DFT (r2SCAN) gives Sc3RhGa3Sn2 (P-62m) a plasma frequency of 2.91 eV, a rms Fermi velocity of 4.75 ×10⁵ m/s, a resistivity times mean free path of 28.2 ×10⁻¹⁶ Ω m², a lowest plasma frequency of 2.89 eV, a highest plasma frequency of 2.96 eV and a resistivity times mean free path along best axis of 24.3 ×10⁻¹⁶ Ω m². DFT (r2SCAN) gives V₂P₅ (No. 62) a plasma frequency of 1.88 eV, a rms Fermi velocity of 2.20 ×10⁵ m/s, a resistivity times mean free path of 32.0 ×10⁻¹⁶ Ω m², a lowest plasma frequency of 1.63 eV, a highest plasma frequency of 2.19 eV and a resistivity times mean free path along best axis of 24.6 ×10⁻¹⁶ Ω m². DFT (r2SCAN) predicts that Zr₂Co (No. 12) has a plasma frequency of 3.36 eV, a rms Fermi velocity of 3.16 ×10⁵ m/s, a resistivity times mean free path of 14.4 ×10⁻¹⁶ Ω m², a lowest plasma frequency of 2.57 eV, a highest plasma frequency of 4.40 eV and a resistivity times mean free path along best axis of 8.82 ×10⁻¹⁶ Ω m². DFT (r2SCAN) gives ScMoFe₄ (No. 216) a plasma frequency of 3.11 eV, a rms Fermi velocity of 2.12 ×10⁵ m/s, a resistivity times mean free path of 12.0 ×10⁻¹⁶ Ω m² and a spin polarisation of current of -22 %.